Simulation summary

When a (10-10) slab of NbCrSi (P-62m, No. 189) (Nb-terminated, with Si beneath) is calculated with DFT-r2SCAN, the moment within spheres of topmost atoms (Nb) is 0.71 μB and the moment within spheres of topmost atoms (Cr) is 2.85 μB.

We ran DFT-r2SCAN on a (01-12) slab of Gd₂CCl (R-3m, No. 166) (Gd-terminated, with CCl beneath) and found that its work function is 3.13 eV.

We ran DFT-HSE06 on the Hᵢ–Hᵢ center in c-boron nitride and found that its binding energy (positive if they attract) (H_i(+1) + H_i(+1) → H_i–H_i(+2)) is -0.39 eV and its binding energy (positive if they attract) (H_i(0) + H_i(0) → H_i–H_i(0)) is 3.57 eV.

We ran r2SCAN+rVV10 on a (001) slab of CuAu-type copper indium diselenide (terminated by half a layer of Cu, with Se beneath) and found that its tensile surface stress averaged over directions is 0.2 N/m.